Formula, Symmetry, System, Functional, Result
L12 Ni3Fe, Pm-3m, -1.2% biaxial strain in the (001) plane, r²SCAN, mass per unit volume 8.974 g cm⁻³; average distance from each atom to its closest neighbor 2.455 Å; minimum first-shell coordination distance d_min of Ni 2.455 Å; distance from nickel to the furthest atom in its first coordination sphere 2.486 Å; lattice strain perpendicular to the (001) planes 1.325 %
MgScSn₂, P4/mmm, -, r²SCAN, mass per unit volume 5.613 g cm⁻³; average distance from each atom to its closest neighbor 3.134 Å; a-axis length 4.642 Å; unit-cell parameter c 4.211 Å; Sn-site bond length averaged over the 12 nearest neighbours 3.183 Å
In₄Co₄BiSb₃, P4̄3m, +1% uniaxial strain along [110], r²SCAN, mass per unit volume 8.847 g cm⁻³; average distance from each atom to its closest neighbor 2.655 Å; minimum first-shell coordination distance d_min of Bi 2.743 Å; distance from bismuth to the furthest atom in its first coordination sphere 3.105 Å; mean ε_trans -0.322 %
RbAlBr₃Cl₃, P1, -, r²SCAN, mass per unit volume 2.651 g cm⁻³; average distance from each atom to its closest neighbor 2.365 Å; a-axis length 6.078 Å; b 6.901 Å; unit-cell parameter c 7.028 Å; mean shortest distance from Br to any other atom 2.284 Å
Zr3W2AlC2, P3m1, -, r²SCAN, mass per unit volume 8.979 g cm⁻³; average distance from each atom to its closest neighbor 2.386 Å; a-axis length 3.174 Å; unit-cell parameter c 14.67 Å; W-site bond length averaged over the 3 nearest neighbours 2.149 Å
HfW2VC4, I4/mmm, -, r²SCAN, mass per unit volume 12.76 g cm⁻³; average distance from each atom to its closest neighbor 2.156 Å; a-axis length 4.393 Å; unit-cell parameter c 8.699 Å; W-site bond length averaged over the 6 nearest neighbours 2.190 Å
Zr₂NiGe, P2₁/m, -, r²SCAN, mass per unit volume 7.270 g cm⁻³; average distance from each atom to its closest neighbor 2.562 Å; a-axis length 5.407 Å; b 3.738 Å; unit-cell parameter c 7.587 Å; cell angle beta (conventional cell) 110.8 degrees
EuIn₂O₄I, P4/mmm, -, GGA-PBEsol, mass per unit volume 6.987 g cm⁻³; average distance from each atom to its closest neighbor 2.335 Å; a-axis length 3.911 Å; unit-cell parameter c 8.896 Å; In-site bond length averaged over the 4 nearest neighbours 2.120 Å
Li₂CuBiS₄, I4̄2m, -, r²SCAN, mass per unit volume 4.011 g cm⁻³; average distance from each atom to its closest neighbor 2.350 Å; a-axis length 5.509 Å; unit-cell parameter c 11.31 Å; average bond length from Cu to its 4 closest atoms 2.289 Å; average bond length from Li to its 4 closest atoms 2.412 Å
CuHg₂InSe₄, I4̄, -, r²SCAN, mass per unit volume 6.898 g cm⁻³; average distance from each atom to its closest neighbor 2.505 Å; a-axis length 6.019 Å; unit-cell parameter c 11.90 Å; In-site bond length averaged over the 4 nearest neighbours 2.619 Å
Ag₂InScSe₃S, P1, -, r²SCAN, mass per unit volume 4.974 g cm⁻³; average distance from each atom to its closest neighbor 2.525 Å; a-axis length 6.029 Å; b 6.034 Å; unit-cell parameter c 7.284 Å; Ag-site bond length averaged over the 4 nearest neighbours 2.640 Å
WTaS2Se2, P-6m2, -, r2SCAN+D3(BJ), mass per unit volume 8.141 g cm⁻³; average distance from each atom to its closest neighbor 2.498 Å; a-axis length 3.303 Å; unit-cell parameter c 12.67 Å; Ta-site bond length averaged over the 6 nearest neighbours 2.560 Å